First-principles data

GaN (gallium(III) nitride), vacancy-beryllium pair (V_Ga–Be_Ga), charge -1, spin 3/2, about C1 symmetry, nucleus: Ga with 4 N at 1.93 to 1.96 Å, 4.75 Å from the atom with the most spin / PBEsol on HSE06 geometries (remark: the isotropic part lacks core polarization) / ⁶⁹Ga isotropic hyperfine coupling: -26.1 MHz / ⁶⁹Ga anisotropic hyperfine parameter b (A∥ = a + 2b): 0.47 MHz
beta-Ga2O3 (C2/m), In on Ga's site next to Mg on Ga's site, charge 0, spin 1/2, on the Ga site with 6 O at a mean 2.00 Å and the Ga site with 6 O at a mean 2.00 Å, about C1 symmetry, nucleus: Ga with 6 O at 1.93 to 2.09 Å, 2.09 Å from the atom with the most spin / HSE06 (remark: the isotropic part lacks core polarization) / ⁶⁹Ga isotropic hyperfine coupling: -41.2 MHz / ⁶⁹Ga anisotropic hyperfine parameter b (A∥ = a + 2b): 0.32 MHz
GaAs (gallium(III) arsenide), vacancy-arsenic pair (V_Ga–As_Ga), charge -2, spin 1/2, about Cs symmetry, nucleus: Ga with 4 As at 2.45 to 2.46 Å, 6.11 Å from the atom with the most spin, mean of 2 alike / HSE06 (remark: the isotropic part lacks core polarization) / ⁶⁹Ga isotropic hyperfine coupling: 54.5 MHz / ⁶⁹Ga anisotropic hyperfine parameter b (A∥ = a + 2b): 1.59 MHz
zinc-blende GaP (F-43m), Te on P's site next to a vacancy of P, charge +1, spin 1/2, about C1 symmetry, nucleus: Ga with 3 P at 2.36 to 2.44 Å and 1 Ga at 2.70 Å, 3.74 Å from the atom with the most spin / PBEsol on HSE06 geometries (remark: this charge is never the stable one; the isotropic part lacks core polarization) / ⁶⁹Ga isotropic hyperfine coupling: 231 MHz / ⁶⁹Ga anisotropic hyperfine parameter b (A∥ = a + 2b): 10.9 MHz